PET-MAD-S 1.6 (machine-learned potential) run on Be2Zn2TeSe3 in C2, no. 5 finished: bulk modulus K = 63 GPa
MACE-MPA-0 (machine-learned potential) run on SrFeCoP2 in I-4m2 finished: bulk modulus K = 92 GPa
PBEsol run on Ti2TaW3 in Cmmm, no. 65 finished: bulk modulus K = 222 GPa
PBEsol run on In2S2Te in I41md finished: bulk modulus K = 17 GPa
PBEsol run on ZrZn2Ga in I4/mmm, no. 139 finished: bulk modulus K = 103 GPa
HSE06 run on ZrPtGe2 in P4/nmm, no. 129 finished: bulk modulus K = 137 GPa
PET-OMat-S (machine-learned potential) run on Na2Mg2SbAs in P4mm, 1 + 1 superlattice finished: bulk modulus K = 30 GPa
PBEsol run on Ni9GaGe2 in P-3m1, no. 164 finished: bulk modulus K = 215 GPa
LDA run on Co2Sn3 in P-3m1, no. 164 finished: bulk modulus K = 124 GPa
PBEsol run on SrCaZn2Si2 in P-3m1, no. 164 finished: bulk modulus K = 57 GPa
PET-OMat-S (machine-learned potential) run on CoAg2SnSe4 in I-4, no. 82 (remark: not the ground state) finished: bulk modulus K = 54 GPa
PBEsol run on Al4P3N in R3m finished: bulk modulus K = 98 GPa
PET-OMAD-S (machine-learned potential) run on LaPd2Si in R-3m, no. 166 finished: bulk modulus K = 98 GPa
PBEsol run on Na2PbGeTe4 in I-42m, no. 121 finished: bulk modulus K = 24 GPa
PET-MAD-S 1.6 (machine-learned potential) run on Ti3Ru4Cu in R-3m finished: bulk modulus K = 180 GPa
rVV10 run on AuBrCl in P21/m, no. 11 finished: bulk modulus K = 22 GPa
PBEsol run on NbNi in P4/nmm, no. 129 finished: bulk modulus K = 209 GPa
HSE12 run on K4Be4AsP3 in Imm2, no. 44 finished: bulk modulus K = 48 GPa
PET-OMat-S (machine-learned potential) run on Sc2NbSiO7 in Cm, no. 8 finished: bulk modulus K = 121 GPa
PET-OMat-S (machine-learned potential) run on Ta2WTi2C5 in P3m1, no. 156 (remark: doubtful: the cell is unstable against strain in DFT) finished: bulk modulus K = 263 GPa
PET-OMAD-S+D3(BJ) (machine-learned potential) run on SiBiSe3 in P-31m, no. 162 finished: bulk modulus K = 34 GPa
PET-OMat-S (machine-learned potential) run on ScZr4NbSi4 in P4/m, no. 83 finished: bulk modulus K = 130 GPa
SevenNet-0 (machine-learned potential) run on InB3P3Sb in P3m1, no. 156 finished: bulk modulus K = 84 GPa
PBEsol run on ZrTaFeAl3 in R3m, no. 160 finished: bulk modulus K = 146 GPa